Computed values

With r2SCAN+rVV10, we obtain for Sn₂HfY₂Pb₆Te₁₃ (013̄) (space group P1̄, triclinic) a surface formation energy of 0.38 J/m2. With r2SCAN+rVV10, we obtain for the (100) surface of Te2S (space group C2) a surface formation energy of 0.26 J/m2. With r²SCAN, we obtain for Lu₂BaO₄ (110) (space group Cmcm, orthorhombic) a surface formation energy of 1.03 J/m2. Calculations on B3 AgCl (110) with r2SCAN+rVV10 (remark: perhaps lowered by a distortion) yield a surface formation energy of 0.16 J/m2. With r²SCAN, we obtain for Sc₃LaSe₆ (102̄) (space group P2₁/m, monoclinic) a surface formation energy of 0.60 J/m2. With r2SCAN+rVV10, we obtain for SnRh₂As (001) (space group P2₁, monoclinic) a surface formation energy of 0.93 J/m2. With r²SCAN, we obtain for MgSiO₃ (011) (space group P1̄, triclinic) a surface formation energy of 0.72 J/m2. With r²SCAN, we obtain for NbBa₂TlO₆ (311) (space group Fm3̄m, cubic) a surface formation energy of 1.02 J/m2. With r²SCAN, we obtain for the (111) surface of La5Y3O12 (space group I212121) a surface formation energy of 0.83 J/m2. With r²SCAN, we obtain for Ir₂MgSc (111) (space group Fm3̄m, cubic) a surface formation energy of 2.26 J/m2. Calculations on Mn₂V₂Ti (001) (space group I4/mmm, tetragonal) with r²SCAN yield a surface formation energy of 1.98 J/m2. With r²SCAN, we obtain for the (011) surface of NaLaMgTeO6 (space group P21) a surface formation energy of 1.13 J/m2.